First-principles data

compound; symmetry; case; theory; remark; result
LiAgCl2; R-3m, #166; -; PET-MAD-S 1.6 (machine-learned potential); -; bulk modulus K 39 GPa
sodium hydroxide (NaOH); Pbcm, #57; -; mBJ; -; m_e* 0.59 mₑ
AlGaPAs; I212121; -; PET-OMat-S (machine-learned potential); -; energy relative to the P-4m2 ordering 0.327 meV per atom
Na2NBr; P-6m2; -; PET-MAD-S 1.6 (machine-learned potential); without LO-TO splitting; highest phonon wavenumber at q = 0 (without LO–TO splitting) 1455 cm⁻¹
Ni3Cu3InSn; Pmm2; -; GGA-PBEsol; -; E_f 0.27 eV atom⁻¹
B2NP; P3m1; +1% biaxial strain in the (11-20) plane; GGA-PBE; without LO-TO splitting; highest phonon wavenumber at q = 0 (without LO–TO splitting) 928 cm⁻¹
ordered Ta0.4Nb0.6As; C2/m, #12; at 6 GPa; r²SCAN; -; calculated band gap 0.00 eV
B4SbP3; P-43m, #215; +3% isotropic strain within the (110) plane; GGA-PBEsol; -; harmonic average of the effective mass of holes over crystal directions 0.317 mₑ
NiAuSn6Bi2; C2, #5; -1.5% isotropic strain within the (010) plane; GGA-PBEsol; doubtful; energy difference ΔE with respect to the unstrained lattice 4.280 meV per atom
NbW3SSe7; P3m1, #156; [1-100] axis strained by +2%, remaining dimensions unchanged; PBE+D3(BJ); -; "D(E) averaged from about 0.4 eV below to about 0.4 eV above E_F 0.213 states/eV per atom; energy difference ΔE with respect to the unstrained lattice 4.289 meV per atom; uniaxial stress (tension positive) 3.568 GPa"
PbSrTi2O6; Fm-3m, #225; [001] axis strained uniaxially by -2%; r²SCAN; -; mean atomic volume 12.0 Å^3/atom
TaC; P63mc; -; GGA-PBEsol; -; D(E) averaged from about 0.4 eV below to about 0.4 eV above E_F 0.423 states/eV per atom
GaYN2; R3m; -; MS2; -; m_e* 0.14 mₑ
ordered Mg0.5Cd0.5S; R3m, #160; -1.5% isotropic strain within the (10-10) plane; GGA-PBEsol; -; "lattice constant c 19.53 angstrom; density ρ 3.576 g/cc; average nearest-neighbor distance 2.452 angstrom; min. Cd–1NN distance 2.504 angstrom; longest Cd–X distance (X = first-shell neighbor) 2.512 angstrom; relative change in the (10-10) interplanar spacing 1.654 %"
NbW2Mo; P2/m, #10; +1% isotropic strain within the (001) plane; GGA-PBEsol; -; mean atomic volume 16.1 Å^3/atom
orthorhombic silicon diselenide; -; -; LDA; -; calculated minimum direct energy gap 1.750 eV